Q: What does HSE06 hybrid DFT give for Sr3AsP2 (P-62m)?
A: The theoretical band gap is 1.1 eV.

Q: What does r2SCAN meta-GGA give for Au5Cd8 (I-42m) (treated as non-magnetic)?
A: The formation energy is -0.1 eV/atom.

Q: What does r2SCAN meta-GGA give for Lu2Ni12As7 (P-6)?
A: The formation energy is -0.5 eV/atom.

Q: What does DD-r2SCANH with spin-orbit coupling give for ZnSc2O4 spinel?
A: The theoretical band gap is 6.0 eV.

Q: What does r2SCAN, from the optical spectrum give for La3MgO (Pm-3m)?
A: The plasma energy of the free electrons is 4.38 eV.

Task: estimate the r2SCAN meta-GGA result for MgIn5S8 (F-43m).
Answer: shear modulus 18 GPa and Young's modulus 49 GPa

Q: What does Boltzmann equation in r2SCAN+rVV10, with Mg's mass set to 112.4 give for MgCd2Te3 (Cc) (temperature: 300, mass of: Mg, mass: 112.4)?
A: The share of the heat-carrying phonons' scattering that is by four-phonon collisions at 300 K by the Boltzmann equation in r2SCAN, with one element's mass changed is 29.5 %, the free path beyond which half of the heat is carried at 300 K by the Boltzmann equation in r2SCAN, with one element's mass changed is 132.6 nm, the lattice thermal conductivity along a at 300 K by the Boltzmann equation in r2SCAN, with one element's mass changed is 4.43 W/(m K), the lattice thermal conductivity along b at 300 K by the Boltzmann equation in r2SCAN, with one element's mass changed is 4.28 W/(m K) and the lattice thermal conductivity along c at 300 K by the Boltzmann equation in r2SCAN, with one element's mass changed is 4.59 W/(m K).

Q: What does TASK give for AgAsO3 (R-3)?
A: The theoretical band gap is 1.8 eV.